Crystal; Space group; System; observed; Functional; Remark; Result
Ca2OsBiO6; R-3; -3% biaxial strain in the (0001) plane, other dimensions held; -; HSE12; -; highest spin moment of any atom 2.245 μB
Cu1 Nb2 O6; P42/mnm; -; -; DFT-PBEsol; -; highest spin moment of any atom 0.613 μB
Ag2 Cu2 O3; I41/amd; at 3 GPa; -; DFT-HSE06; doubtful; highest spin moment of any atom 0.690 μB
Ba1 F6 Os1; R-3m; -; -; rMS-RPBEl; -; highest spin moment of any atom 1.617 μB
Li2 Mn1 Se4 Si1; I-42m; -; -; DFT-PBEsol; -; highest spin moment of any atom 4.101 μB
Na2SrMnP2O8; P-3m1; -; -; DFT-r2SCAN; -; highest spin moment of any atom 4.561 μB
Fe1 La2 Li1 O6; R-3; +1.5% uniaxial strain along [0001], other dimensions held; -; DFT-r2SCAN; not the ground state; "highest spin moment of any atom 2.475 μB; E(ε) − E(0) 2.049 meV per atom; uniaxial stress (+ tensile, − compressive) 3.835 GPa"
Bi1 Cl6 Mn1 Rb1; P312; on the lattice of CsMnBiCl6; -; DFT-HSE06; -; highest spin moment of any atom 4.566 μB
Cr1 H6 Li3; C2/m; -; -; HSEsol; -; highest spin moment of any atom 2.961 μB
I3 Mn1; P63/mcm; spins up-down-up-down; -; rev-vdW-DF2; -; "highest spin moment of any atom 3.644 μB; energy difference ΔE with respect to the FM-initialised solution 18.89 meV per Mn atom; N(E) within ~0.4 eV of EF 0.753 states/eV per atom"
Ba2 Eu1 Sb2; P-3m1; -; -; DFT-HSE06; -; highest spin moment of any atom 6.745 μB
MnPd; P4/mmm; at 3 GPa; MnPd (CuAuI type, P4/mmm) at ambient pressure: ordered moment = 4.4 μB (for Mn, 298 K, neutron diffraction); PBEsol+SOC; not the ground state; "highest spin moment of any atom 3.805 μB; maximum absolute local orbital moment 0.029 μB"